Relaxed structures from a DFT study of Ca on B's site at the coherent twin boundary on (111) in BAs (F-43m); a rotation twin

They can include metastable forms, forms that only their symmetry keeps from distorting, and reference structures, such as a clean host or a free molecule. Many lattices were held, and may come from another functional. Learned potentials proposed many of the starting structures, and made any amorphous part.

A periodic cell with the fault and a point defect at one site (144 As, 143 B and 1 Ca atoms, charge -1), relaxed in r2SCAN:
288
Lattice="10.1538 -5.8623 0 0 11.7246 0 0 0 33.2042" pbc="T T T"
As 10.152 -5.859 2.047
As 8.459 -2.929 2.048
As 3.382 0.002 2.048
As 6.768 0.002 2.042
As 10.151 0 2.045
As 1.689 2.932 2.047
As 5.076 2.932 2.044
As 8.464 2.935 2.039
As 3.383 5.858 2.039
As 6.768 5.865 2.045
As 1.691 8.794 2.044
As 5.074 8.794 2.041
B 6.765 -3.904 2.733
B 10.152 -3.906 2.739
B 1.689 -0.975 2.735
B 5.077 -0.977 2.731
B 8.457 -0.975 2.735
B 3.381 1.957 2.736
B 6.775 1.959 2.724
B 1.69 4.886 2.734
B 5.078 4.886 2.731
B 8.46 4.888 2.734
B 0 7.816 2.729
B 3.383 7.809 2.723
As 6.762 -3.903 4.803
As 10.151 -3.906 4.813
As 5.078 -0.977 4.8
As 8.456 -0.975 4.806
As 3.382 1.958 4.808
As 6.781 1.961 4.789
As 1.689 4.886 4.806
As 5.079 4.884 4.8
As 8.459 4.889 4.805
As 0.001 7.814 4.798
As 3.384 7.802 4.787
As 1.687 10.747 4.806
B 8.449 -4.879 5.489
B 6.766 -1.952 5.508
B 10.145 -1.947 5.494
B 1.691 0.976 5.511
B 5.093 0.991 5.458
B 8.466 0.98 5.49
B 3.387 3.916 5.492
B 6.77 3.91 5.496
B 10.148 3.901 5.488
B 1.691 6.838 5.495
B 5.076 6.834 5.489
B 3.382 9.749 5.457
As 5.099 1.004 7.51
As 3.374 9.741 7.508
As 6.765 -1.95 7.589
As 10.144 -1.939 7.562
As 1.662 0.994 7.594
As 8.469 0.982 7.563
As 3.377 3.924 7.56
As 6.768 3.91 7.573
As 10.135 3.904 7.554
As 1.69 6.84 7.571
As 5.074 6.83 7.561
As 8.438 6.843 7.555
B 3.404 -0.01 8.157
B 5.067 2.942 8.249
B 10.09 5.842 8.24
B 1.679 8.799 8.245
B 8.462 -2.931 8.265
B 6.787 0.014 8.272
B 10.153 0.009 8.268
B 8.456 2.925 8.267
B 1.683 2.988 8.252
B 3.385 5.871 8.267
B 6.758 5.86 8.268
B 5.075 8.773 8.269
As 4.317 -0.527 9.892
As 5.065 2.934 10.346
As 1.677 3.054 10.323
As 9.954 5.804 10.296
As 1.687 8.806 10.342
As 8.476 -2.937 10.365
As 6.9 0.02 10.387
As 8.456 2.899 10.369
As 6.739 5.836 10.371
As 0.018 5.884 10.371
As 3.398 5.882 10.369
As 5.13 8.671 10.382
Ca 2.261 0.53 10.943
B 5.174 0.982 11.044
B 10.108 3.899 11.04
B 3.374 3.951 11.043
B 3.443 9.684 11.037
B 6.796 -1.966 11.061
B 10.151 -1.918 11.056
B 8.532 0.99 11.085
B 6.77 3.89 11.053
B 1.706 6.85 11.053
B 5.085 6.772 11.084
B 8.39 6.833 11.059
As 8.443 -4.875 13.138
As 6.772 -1.951 13.134
As 3.378 -1.931 13.126
As 10.142 -1.94 13.137
As 5.055 0.98 13.129
As 8.464 0.992 13.148
As 3.371 3.915 13.131
As 6.755 3.913 13.13
As 10.145 3.927 13.13
As 5.066 6.836 13.148
As 1.683 6.855 13.13
As 1.623 1.035 13.394
B 5.076 -0.971 13.82
B 8.457 -0.963 13.834
B 6.755 1.963 13.824
B 10.15 1.975 13.836
B 1.682 4.898 13.824
B 5.061 4.885 13.837
B 8.447 4.894 13.824
B 3.372 7.83 13.823
B 6.756 7.82 13.835
B 10.086 -3.864 13.91
B 1.673 -0.963 13.885
B 3.375 1.977 13.893
As 6.755 -3.896 15.911
As 5.067 -0.967 15.898
As 8.449 -0.966 15.91
As 3.4 1.98 15.94
As 6.758 1.965 15.904
As 10.149 1.966 15.91
As 1.682 4.897 15.9
As 5.069 4.89 15.911
As 8.45 4.895 15.9
As 3.372 7.828 15.904
As 1.682 10.731 15.935
As 10.104 -3.876 15.952
B 10.139 -5.852 16.601
B 5.063 -2.921 16.595
B 8.428 -2.908 16.638
B 3.377 0.009 16.599
B 6.758 0.012 16.594
B 10.144 0.011 16.596
B 1.679 2.945 16.602
B 5.081 2.947 16.63
B 8.452 2.941 16.593
B 3.375 5.871 16.593
B 6.758 5.872 16.597
B 1.684 8.79 16.627
As 10.141 -5.854 18.671
As 5.065 -2.92 18.669
As 8.437 -2.914 18.692
As 3.377 0.008 18.67
As 6.757 0.01 18.669
As 10.144 0.009 18.669
As 1.682 2.944 18.671
As 5.077 2.945 18.687
As 8.452 2.941 18.667
As 3.374 5.871 18.667
As 6.76 5.872 18.669
As 1.683 8.793 18.685
B 8.449 -4.875 19.365
B 3.374 -1.946 19.365
B 6.75 -1.94 19.373
B 10.141 -1.943 19.365
B 1.682 0.986 19.357
B 5.068 0.987 19.365
B 8.451 0.986 19.358
B 3.376 3.918 19.363
B 6.766 3.921 19.371
B 10.143 3.915 19.363
B 1.683 6.842 19.37
B 5.067 6.849 19.358
As 8.452 -4.877 21.433
As 3.376 -1.946 21.433
As 6.755 -1.943 21.438
As 10.145 -1.945 21.433
As 1.684 0.985 21.428
As 5.069 0.984 21.433
As 8.453 0.985 21.429
As 3.376 3.917 21.432
As 6.765 3.919 21.436
As 10.144 3.916 21.432
As 1.684 6.843 21.435
As 5.068 6.848 21.429
B 6.759 -3.9 22.122
B 10.146 -3.901 22.121
B 1.683 -0.969 22.12
B 5.066 -0.968 22.128
B 8.452 -0.969 22.122
B 3.376 1.962 22.12
B 6.762 1.962 22.122
B 10.145 1.961 22.121
B 1.684 4.891 22.126
B 5.069 4.894 22.121
B 8.455 4.894 22.126
B 3.376 7.823 22.122
As 6.762 -3.902 24.19
As 10.148 -3.902 24.189
As 1.685 -0.971 24.189
As 5.069 -0.97 24.193
As 8.455 -0.97 24.19
As 3.378 1.96 24.189
As 6.763 1.96 24.189
As 10.147 1.96 24.189
As 1.686 4.89 24.192
As 5.07 4.892 24.189
As 8.456 4.892 24.192
As 3.378 7.822 24.189
B 10.148 -5.856 24.882
B 5.07 -2.925 24.882
B 8.455 -2.925 24.88
B 3.377 0.006 24.882
B 6.763 0.006 24.881
B 10.147 0.005 24.881
B 1.686 2.936 24.882
B 5.071 2.937 24.88
B 8.455 2.937 24.881
B 3.378 5.868 24.881
B 6.763 5.868 24.881
B 1.686 8.799 24.88
As 10.149 -5.858 26.972
As 5.072 -2.927 26.972
As 8.457 -2.927 26.971
As 3.38 0.005 26.971
As 6.764 0.005 26.972
As 10.149 0.004 26.971
As 1.687 2.935 26.972
As 5.072 2.936 26.971
As 8.457 2.936 26.972
As 3.38 5.867 26.972
As 6.764 5.867 26.972
As 1.688 8.798 26.971
B 6.765 -3.904 27.666
B 10.149 -3.904 27.667
B 1.688 -0.973 27.666
B 5.073 -0.973 27.666
B 8.457 -0.973 27.666
B 3.38 1.958 27.666
B 6.765 1.959 27.666
B 10.15 1.959 27.666
B 1.688 4.889 27.666
B 5.072 4.889 27.666
B 8.457 4.89 27.666
B 3.38 7.821 27.666
As 6.766 -3.905 29.732
As 10.151 -3.905 29.732
As 1.689 -0.974 29.731
As 5.074 -0.974 29.732
As 8.458 -0.974 29.732
As 3.381 1.957 29.732
As 6.766 1.957 29.732
As 10.151 1.957 29.732
As 1.689 4.888 29.732
As 5.074 4.888 29.732
As 8.458 4.889 29.732
As 3.381 7.82 29.732
B 8.459 -4.882 30.421
B 3.382 -1.951 30.421
B 6.766 -1.951 30.421
B 10.151 -1.951 30.421
B 1.689 0.98 30.421
B 5.074 0.98 30.421
B 8.459 0.98 30.42
B 3.381 3.91 30.42
B 6.766 3.911 30.421
B 10.152 3.912 30.42
B 1.689 6.842 30.421
B 5.074 6.842 30.42
As 8.46 -4.883 32.491
As 3.382 -1.951 32.49
As 6.767 -1.952 32.49
As 10.151 -1.952 32.49
As 1.69 0.979 32.491
As 5.074 0.979 32.49
As 8.46 0.979 32.489
As 3.382 3.909 32.489
As 6.767 3.911 32.49
As 10.153 3.911 32.489
As 1.69 6.841 32.49
As 5.075 6.841 32.489
B 10.152 -5.859 33.18
B 5.074 -2.929 33.177
B 8.459 -2.929 33.181
B 3.382 0.002 33.181
B 6.767 0.002 33.177
B 10.151 0.001 33.179
B 1.69 2.933 33.18
B 5.075 2.933 33.179
B 8.462 2.935 33.175
B 3.383 5.862 33.176
B 6.768 5.865 33.179
B 1.69 8.796 33.178

A periodic cell with the fault and a point defect at one site (144 As, 143 B and 1 Ca atoms, charge -1), relaxed in r2SCAN:
288
Lattice="10.1538 -5.8623 0 0 11.7246 0 0 0 33.2042" pbc="T T T"
As 8.461 -2.933 2.042
As 3.383 -0.005 2.045
As 6.764 -0.001 2.037
As 10.151 -0.002 2.04
As 1.691 2.927 2.046
As 5.076 2.929 2.041
As 8.462 2.928 2.042
As 3.385 5.859 2.038
As 6.772 5.862 2.037
As 1.691 8.789 2.045
As 5.075 8.789 2.043
As 0 11.72 2.045
B 6.769 -3.909 2.729
B 10.153 -3.914 2.734
B 5.076 -0.981 2.732
B 8.454 -0.976 2.722
B 3.384 1.949 2.733
B 6.769 1.954 2.727
B 1.691 4.885 2.728
B 5.083 4.887 2.721
B 8.461 4.882 2.732
B 0 7.811 2.733
B 3.383 7.809 2.731
B 1.691 10.744 2.737
As 6.769 -3.906 4.798
As 10.151 -3.913 4.806
As 5.075 -0.981 4.803
As 8.448 -0.97 4.787
As 3.387 1.95 4.804
As 6.77 1.956 4.796
As 1.691 4.887 4.797
As 5.089 4.892 4.786
As 8.462 4.882 4.804
As 0.001 7.811 4.804
As 3.383 7.808 4.801
As 1.692 10.744 4.811
B 6.767 -1.954 5.494
B 10.133 -1.946 5.456
B 1.694 0.977 5.508
B 5.086 0.976 5.485
B 8.457 0.981 5.488
B 3.403 3.917 5.455
B 6.77 3.908 5.492
B 10.152 3.898 5.493
B 1.692 6.836 5.506
B 5.082 6.841 5.487
B 8.454 6.838 5.49
B 3.385 9.756 5.486
As 10.119 -1.947 7.508
As 3.414 3.916 7.506
As 6.768 -1.955 7.571
As 1.691 0.944 7.592
As 5.09 0.964 7.551
As 8.453 0.983 7.561
As 6.769 3.907 7.569
As 10.145 3.896 7.561
As 1.69 6.836 7.587
As 5.086 6.842 7.559
As 8.451 6.827 7.558
As 3.393 9.749 7.552
B 8.457 -2.944 8.247
B 3.435 -0.044 8.234
B 5.078 2.918 8.242
B 1.691 2.955 8.156
B 6.778 0.001 8.265
B 10.133 0.01 8.271
B 8.454 2.929 8.266
B 10.111 5.829 8.252
B 3.403 5.873 8.267
B 6.762 5.86 8.265
B 1.691 8.796 8.263
B 5.085 8.785 8.266
As 1.679 4.003 9.89
As 8.464 -2.939 10.345
As 3.545 -0.153 10.287
As 5.068 2.924 10.339
As 10.067 5.805 10.325
As 5.116 -2.945 10.37
As 6.802 0.016 10.367
As 10.071 0.106 10.386
As 8.436 2.943 10.368
As 6.747 5.866 10.367
As 3.464 5.973 10.38
As 1.69 8.813 10.363
Ca 1.838 1.698 10.947
B 10.1 -1.871 11.043
B 5.109 0.945 11.038
B 3.43 4.009 11.034
B 8.431 6.814 11.041
B 6.785 -1.94 11.051
B 8.417 1.038 11.083
B 6.754 3.918 11.051
B 10.126 3.899 11.054
B 1.689 6.872 11.059
B 5.133 6.882 11.082
B 3.427 9.709 11.057
As 6.771 -1.964 13.127
As 5.064 0.964 13.128
As 8.446 0.977 13.146
As 0.007 3.892 13.127
As 3.366 3.896 13.124
As 6.76 3.897 13.128
As 10.147 3.896 13.135
As 1.687 6.845 13.132
As 5.085 6.836 13.146
As 8.461 6.83 13.129
As 3.385 9.753 13.136
As 1.67 0.892 13.394
B 5.075 -0.989 13.822
B 8.46 -0.989 13.821
B 6.751 1.945 13.834
B 10.142 1.948 13.832
B 1.686 4.886 13.817
B 5.071 4.871 13.821
B 8.454 4.875 13.822
B 3.387 7.807 13.834
B 6.775 7.807 13.836
B 10.135 -3.923 13.892
B 3.378 1.934 13.883
B 1.687 10.67 13.909
As 10.122 -3.903 15.939
As 5.073 -0.987 15.899
As 8.457 -0.988 15.902
As 6.76 1.949 15.908
As 10.15 1.943 15.908
As 3.403 1.959 15.933
As 1.688 4.877 15.896
As 5.073 4.873 15.902
As 8.456 4.876 15.898
As 3.381 7.804 15.91
As 6.768 7.812 15.909
As 1.688 10.693 15.951
B 8.443 -2.93 16.629
B 3.382 -0.013 16.599
B 6.764 -0.008 16.591
B 10.148 -0.011 16.592
B 1.686 2.925 16.598
B 5.083 2.93 16.625
B 8.456 2.922 16.594
B 10.147 5.849 16.6
B 3.381 5.85 16.593
B 6.765 5.854 16.591
B 1.688 8.758 16.636
B 5.073 8.784 16.595
As 8.448 -2.933 18.686
As 3.383 -0.01 18.669
As 6.765 -0.008 18.665
As 10.15 -0.011 18.666
As 1.688 2.925 18.668
As 5.081 2.928 18.683
As 8.458 2.923 18.667
As 3.381 5.851 18.667
As 6.765 5.853 18.665
As 10.147 5.851 18.669
As 1.688 8.768 18.69
As 5.072 8.786 18.668
B 6.759 -1.959 19.369
B 10.148 -1.962 19.363
B 1.688 0.968 19.356
B 5.075 0.969 19.361
B 8.458 0.968 19.356
B 3.382 3.9 19.363
B 6.77 3.903 19.368
B 10.149 3.896 19.363
B 1.688 6.82 19.371
B 5.073 6.83 19.357
B 8.455 6.831 19.361
B 3.38 9.759 19.363
As 6.761 -1.959 21.435
As 10.151 -1.961 21.431
As 1.689 0.969 21.427
As 5.074 0.969 21.43
As 8.458 0.969 21.427
As 3.381 3.901 21.431
As 6.769 3.903 21.434
As 10.149 3.899 21.431
As 1.689 6.825 21.436
As 5.073 6.831 21.428
As 8.457 6.831 21.43
As 3.382 9.762 21.431
B 10.15 -3.916 22.118
B 5.072 -0.984 22.125
B 8.457 -0.984 22.12
B 3.381 1.946 22.119
B 6.767 1.947 22.119
B 10.15 1.945 22.12
B 1.689 4.875 22.126
B 5.074 4.878 22.12
B 8.459 4.878 22.124
B 3.381 7.807 22.12
B 6.765 7.809 22.12
B 1.688 10.74 22.119
As 10.151 -3.915 24.187
As 5.073 -0.983 24.19
As 8.459 -0.983 24.188
As 3.382 1.947 24.187
As 6.767 1.947 24.187
As 10.151 1.947 24.188
As 1.69 4.877 24.191
As 5.075 4.879 24.188
As 8.46 4.879 24.19
As 3.382 7.809 24.188
As 6.766 7.81 24.188
As 1.689 10.741 24.187
B 8.459 -2.938 24.878
B 3.381 -0.006 24.88
B 6.767 -0.006 24.879
B 10.151 -0.007 24.88
B 1.689 2.924 24.88
B 5.074 2.924 24.878
B 8.459 2.925 24.879
B 3.382 5.855 24.88
B 6.767 5.856 24.88
B 10.151 5.856 24.88
B 1.69 8.787 24.878
B 5.074 8.787 24.879
As 8.459 -2.937 26.969
As 3.382 -0.006 26.97
As 6.767 -0.006 26.97
As 10.151 -0.006 26.97
As 1.69 2.924 26.969
As 5.074 2.925 26.969
As 8.459 2.925 26.97
As 3.383 5.856 26.97
As 6.767 5.856 26.97
As 10.152 5.856 26.97
As 1.69 8.787 26.969
As 5.075 8.787 26.97
B 10.152 -3.914 27.664
B 5.075 -0.983 27.664
B 8.459 -0.983 27.665
B 3.382 1.948 27.664
B 6.767 1.948 27.664
B 10.152 1.948 27.664
B 1.69 4.879 27.664
B 5.075 4.879 27.665
B 8.46 4.879 27.664
B 3.383 7.811 27.664
B 6.767 7.811 27.665
B 1.69 10.742 27.665
As 10.152 -3.913 29.73
As 5.075 -0.983 29.73
As 8.46 -0.982 29.731
As 3.382 1.949 29.73
As 6.767 1.949 29.73
As 10.152 1.949 29.73
As 1.69 4.88 29.73
As 5.075 4.88 29.73
As 8.46 4.88 29.73
As 3.383 7.811 29.73
As 6.768 7.811 29.73
As 1.69 10.742 29.73
B 6.767 -1.959 30.419
B 10.153 -1.959 30.419
B 1.691 0.972 30.419
B 5.074 0.972 30.418
B 8.459 0.972 30.418
B 3.382 3.903 30.419
B 6.768 3.903 30.419
B 10.152 3.903 30.419
B 1.69 6.835 30.419
B 5.075 6.834 30.418
B 8.461 6.834 30.418
B 3.383 9.765 30.419
As 6.767 -1.959 32.488
As 10.153 -1.958 32.488
As 1.691 0.972 32.489
As 5.074 0.973 32.487
As 8.459 0.973 32.487
As 3.383 3.904 32.488
As 6.768 3.904 32.488
As 10.153 3.904 32.488
As 1.69 6.836 32.488
As 5.076 6.835 32.487
As 8.461 6.835 32.487
As 3.383 9.766 32.489
B 8.461 -2.935 33.176
B 3.383 -0.005 33.179
B 6.765 -0.003 33.174
B 10.152 -0.004 33.175
B 1.691 2.927 33.179
B 5.075 2.927 33.176
B 8.461 2.927 33.177
B 3.383 5.858 33.174
B 6.77 5.86 33.174
B 1.691 8.79 33.179
B 5.075 8.789 33.177
B -0.001 11.72 33.178

A periodic cell with the fault and a point defect at one site (144 As, 143 B and 1 Ca atoms, charge -1), relaxed in r2SCAN:
288
Lattice="10.1538 -5.8623 0 0 11.7246 0 0 0 33.2042" pbc="T T T"
B 0.003 0.002 -0.001
B 3.38 0.002 -0.002
B 1.692 2.927 -0.002
As 8.419 -2.907 2.017
As 5.118 2.956 2.017
As 1.691 8.745 2.017
As 3.401 -0.01 2.083
As 6.768 0.007 2.056
As 10.147 -0.004 2.056
As 8.467 2.929 2.056
As 1.692 2.951 2.083
As 3.389 5.858 2.056
As 6.769 5.869 2.056
As 10.137 5.853 2.083
As 5.069 8.791 2.056
B 10.053 -3.85 2.742
B 8.449 -0.965 2.749
B 10.148 1.939 2.749
B 3.484 2.012 2.742
B 6.784 1.958 2.749
B 5.087 4.897 2.749
B 3.388 7.801 2.749
B 6.753 7.821 2.749
B 1.692 10.632 2.742
B 5.088 -0.984 2.76
B 1.691 4.899 2.76
B 8.449 4.879 2.76
Ca 1.692 0.978 4.418
As 9.731 -3.665 4.797
As 5.074 -0.976 4.834
As 8.412 -0.915 4.832
As 10.123 1.881 4.832
As 6.846 1.966 4.832
As 3.805 2.197 4.797
As 1.691 4.883 4.834
As 5.125 4.947 4.832
As 8.463 4.887 4.834
As 3.413 7.743 4.832
As 6.69 7.827 4.832
As 1.691 10.262 4.797
B 6.759 -1.949 5.514
B 10.081 -1.837 5.532
B 5.214 0.982 5.532
B 8.461 0.977 5.519
B 10.088 3.787 5.532
B 6.777 3.914 5.514
B 3.457 4.025 5.532
B 1.691 6.829 5.514
B 5.076 6.84 5.519
B 8.323 6.844 5.532
B 3.449 9.649 5.532
As 1.692 0.977 7.42
As 6.764 -1.951 7.589
As 10.151 -1.947 7.592
As 5.083 0.975 7.592
As 8.461 0.977 7.591
As 3.386 3.915 7.592
As 6.773 3.911 7.589
As 10.148 3.904 7.592
As 1.691 6.834 7.589
As 5.076 6.839 7.591
As 8.454 6.838 7.592
As 3.389 9.766 7.592
B 0.03 0.018 8.243
B 3.354 0.018 8.243
B 1.692 2.896 8.243
B 8.456 -2.928 8.273
B 6.771 0.002 8.286
B 10.151 0.001 8.286
B 5.081 2.934 8.273
B 8.461 2.929 8.286
B 3.386 5.864 8.286
B 6.767 5.864 8.286
B 1.692 8.789 8.274
B 5.076 8.791 8.286
As 0.002 0.001 10.345
As 3.382 0.001 10.345
As 1.692 2.929 10.345
As 5.078 -2.932 10.375
As 8.462 -2.931 10.368
As 6.77 -0.001 10.375
As 5.076 2.931 10.368
As 8.46 2.931 10.375
As 0 5.864 10.375
As 3.384 5.864 10.375
As 6.768 5.861 10.376
As 1.692 8.794 10.368
B 8.466 -4.888 11.062
B 6.771 -1.955 11.069
B 3.384 -1.949 11.062
B 1.692 0.977 11.051
B 5.072 0.975 11.062
B 8.461 0.977 11.072
B 0.004 3.905 11.062
B 3.38 3.905 11.062
B 6.766 3.907 11.069
B 1.692 6.842 11.069
B 5.077 6.839 11.072
B 0 9.776 11.062
As 8.464 -4.885 13.13
As 3.384 -1.953 13.129
As 6.771 -1.955 13.136
As 1.693 0.977 13.121
As 5.076 0.977 13.13
As 8.462 0.977 13.137
As 0.001 3.907 13.13
As 3.384 3.907 13.13
As 6.769 3.908 13.136
As 1.693 6.841 13.135
As 5.078 6.839 13.137
As 0.001 9.772 13.13
B 6.771 -3.909 13.826
B 1.693 -0.975 13.821
B 5.077 -0.977 13.823
B 8.464 -0.978 13.826
B 0.002 1.953 13.821
B 3.383 1.953 13.821
B 6.768 1.953 13.826
B 1.693 4.885 13.823
B 5.076 4.884 13.826
B 8.462 4.885 13.824
B 0 7.818 13.826
B 3.385 7.818 13.826
As 6.771 -3.909 15.896
As 1.693 -0.976 15.893
As 5.078 -0.977 15.894
As 8.463 -0.978 15.896
As 0.002 1.953 15.893
As 3.385 1.953 15.893
As 6.769 1.954 15.896
As 1.693 4.885 15.894
As 5.077 4.885 15.896
As 8.462 4.885 15.895
As 0.001 7.817 15.896
As 3.385 7.817 15.896
B 5.078 -2.931 16.588
B 8.463 -2.932 16.587
B 0.001 0 16.586
B 3.385 0 16.586
B 6.77 -0.001 16.588
B 1.693 2.931 16.586
B 5.076 2.93 16.587
B 8.462 2.931 16.588
B 0.001 5.862 16.587
B 3.385 5.862 16.587
B 6.77 5.862 16.588
B 1.693 8.794 16.587
As 5.078 -2.931 18.659
As 8.463 -2.932 18.659
As 0.001 0 18.658
As 3.385 0 18.658
As 6.77 -0.001 18.659
As 1.693 2.931 18.658
As 5.077 2.931 18.659
As 8.462 2.931 18.659
As 0.001 5.862 18.658
As 3.385 5.862 18.658
As 6.77 5.862 18.658
As 1.693 8.794 18.658
B 1.693 0.977 19.35
B 8.462 -4.886 19.35
B 3.385 -1.954 19.35
B 6.77 -1.955 19.351
B 5.077 0.976 19.35
B 8.462 0.977 19.35
B 0.001 3.908 19.35
B 3.385 3.908 19.35
B 6.77 3.908 19.351
B 1.693 6.839 19.351
B 5.077 6.839 19.35
B 0 9.77 19.35
As 8.463 -4.886 21.421
As 3.385 -1.954 21.421
As 6.77 -1.955 21.422
As 1.693 0.977 21.421
As 5.078 0.977 21.421
As 8.462 0.977 21.422
As 0.001 3.907 21.421
As 3.386 3.908 21.421
As 6.77 3.908 21.422
As 1.693 6.839 21.422
As 5.078 6.839 21.421
As 0.001 9.77 21.421
B 6.77 -3.909 22.113
B 1.693 -0.978 22.113
B 5.077 -0.977 22.113
B 8.463 -0.978 22.113
B 0.001 1.953 22.113
B 3.385 1.954 22.113
B 6.77 1.953 22.113
B 1.693 4.884 22.113
B 5.077 4.885 22.113
B 8.463 4.885 22.113
B 0.001 7.816 22.113
B 3.385 7.816 22.113
As 6.77 -3.909 24.183
As 1.693 -0.978 24.182
As 5.077 -0.977 24.183
As 8.462 -0.978 24.183
As 0.001 1.954 24.182
As 3.385 1.954 24.182
As 6.77 1.953 24.183
As 1.693 4.884 24.183
As 5.078 4.884 24.183
As 8.463 4.885 24.183
As 0.001 7.816 24.183
As 3.385 7.816 24.183
B 5.078 -2.932 24.875
B 8.462 -2.932 24.876
B 0.002 0 24.875
B 3.384 0 24.875
B 6.77 -0.001 24.875
B 1.693 2.929 24.875
B 5.077 2.93 24.876
B 8.462 2.93 24.875
B 0.001 5.862 24.875
B 3.385 5.861 24.875
B 6.77 5.861 24.875
B 1.693 8.793 24.876
As 5.077 -2.932 26.968
As 8.462 -2.932 26.97
As 0.001 0 26.967
As 3.383 0 26.967
As 6.769 -0.001 26.968
As 1.692 2.929 26.967
As 5.076 2.93 26.969
As 8.461 2.93 26.968
As 0 5.861 26.968
As 3.384 5.861 26.968
As 6.769 5.861 26.968
As 1.692 8.794 26.97
B 1.692 -0.977 27.666
B 5.075 -0.977 27.66
B 8.462 -0.978 27.665
B 0.001 1.953 27.666
B 3.384 1.953 27.666
B 6.769 1.953 27.664
B 1.692 4.882 27.66
B 5.076 4.884 27.664
B 8.464 4.886 27.66
B 0 7.816 27.664
B 3.385 7.816 27.664
B 6.77 7.815 27.665
As 6.768 -3.908 29.733
As 1.691 -0.977 29.736
As 5.072 -0.976 29.725
As 8.46 -0.977 29.733
As 0 1.953 29.737
As 3.383 1.953 29.736
As 6.769 1.954 29.733
As 1.692 4.88 29.725
As 5.077 4.885 29.733
As 8.464 4.887 29.725
As -0.001 7.815 29.733
As 3.384 7.815 29.733
B 3.384 -1.952 30.424
B 6.761 -1.95 30.412
B 1.692 0.976 30.432
B 5.074 0.975 30.424
B 8.461 0.977 30.424
B 0.002 3.907 30.424
B 3.382 3.906 30.424
B 6.777 3.912 30.412
B 1.692 6.829 30.412
B 5.076 6.839 30.424
B 8.463 6.837 30.424
B -0.001 9.772 30.424
As 8.46 -4.881 32.498
As 10.149 -1.957 32.498
As 6.754 -1.946 32.477
As 1.691 0.977 32.511
As 5.076 0.982 32.498
As 8.461 0.977 32.497
As 3.388 3.906 32.498
As 6.783 3.916 32.477
As 1.691 6.823 32.477
As 5.076 6.839 32.497
As 0.003 9.767 32.498
As 3.38 9.767 32.498
B 5.072 -2.93 33.185
B 8.436 -2.917 33.159
B 6.765 0.002 33.185
B 10.153 -0.005 33.185
B 5.101 2.946 33.159
B 8.465 2.933 33.185
B 3.384 5.858 33.185
B 6.772 5.865 33.185
B 1.692 8.764 33.159
